First-principles data

Calculations on N diffusion along the Σ = 9 (114)[1-10] symmetric tilt boundary in body-centered cubic Mo with RPBE (remark: the same calculation in r2SCAN missed its lab check) yield a migration barrier of the interstitial N (along [1-10]) of 1.16 eV and a migration barrier of the interstitial N (along [22-1]) of 2.60 eV.